First-principles data

r²SCAN+rVV10 gives a restructured bare (001) surface of monoclinic HfO2 following uptake of 5.7 HBr per nm² (1.05 nm² supercell) (remark: a rebuilt layer, which a real surface needn't reach; from a provisional projection) an average ICOHP of the intact Hf–O back bonds before surface modification (lifted surface Hf bonded to 3 added Br) of -6.49 eV and a mean ICOHP of unbroken Hf–O backbonds after surface modification (lifted surface Hf bound to 3 added Br) of -4.13 eV.
r²SCAN+rVV10 gives a rearranged form of amorphous Al2O3 with OH, after replacing 3.6 OH per nm² by F (1.11 nm² cell) (remark: a rebuilt layer, which a real surface needn't reach; from a provisional projection; one patch of a glass that a learned potential made) an average Al-O back-bond ICOHP before surface modification (bonds that stay intact, surface Al that receives 2 added F) of -6.05 eV and a ⟨ICOHP⟩ of intact Al–O backbonds, after modification, surface Al with 2 added F of -5.57 eV.
r²SCAN+rVV10 gives initially clean rutile TiO2(110) with 3.5 adsorbed HCl molecules per nm² (1.15 nm² supercell) (remark: a rebuilt layer, which a real surface needn't reach; from a provisional projection; sensitive to the slab's thickness) an average Ti-O back-bond ICOHP before surface modification (bonds that stay intact, surface Ti that receives 1 added Cl) of -4.26 eV and a ⟨ICOHP⟩ of intact Ti–O backbonds, after modification, surface Ti with 1 added Cl of -4.28 eV.
r²SCAN+rVV10 predicts that initially bare amorphous InGaZnO4, after replacing 6.0 O per nm² by 2 Cl each (1.16 nm² cell) (remark: a rebuilt layer, which a real surface needn't reach; from a provisional projection; one patch of a glass that a learned potential made) has an average Ga-O back-bond ICOHP before surface modification (bonds that stay intact, surface Ga that receives 1 added Cl) of -5.61 eV and a ⟨ICOHP⟩ of intact Ga–O backbonds, after modification, surface Ga with 1 added Cl of -5.84 eV.